* SnSe2, free-standing 2D crystal: DFT (PBE) calculated band gap Eg 0.76 eV
* orthorhombic Ga2SrSe4 (space group Cccm), -1.2% biaxial strain in the (010) plane: HSE06@PBE calculated band gap Eg 2.75 eV
* monoclinic Mo2Ta2S5Te3 (space group Cm): r2SCAN+D3(BJ)-ATM calculated band gap Eg 0.00 eV
* cubic TaAs (space group Fm-3m): hybrid DFT (HSE06) calculated band gap Eg 0.00 eV
* ZrW2S3Se3, free-standing 2D crystal: HSE03 calculated band gap Eg 0.62 eV
* monoclinic Ni5S8 (space group C2/m), +2% biaxial strain in the (001) plane: DFT (r2SCAN) calculated band gap Eg 0.00 eV
* orthorhombic AlScBN3 (space group Cmcm): r2SCAN+rVV10 calculated band gap Eg 0.33 eV
* trigonal ZnCdS2 (space group P3m1), +2.4% biaxial strain in the (0001) plane, other dimensions held: DFT (PBEsol) calculated band gap Eg 1.13 eV